Calculated properties

We ran r2SCAN+SOC on hexagonal SrAg3AlGa (P6_3/mmc, No. 194) and found that its formation energy referenced to the P6/mmm phases of SrAg3Ga2 and SrAg3Al2 is 4.907 meV atom⁻¹.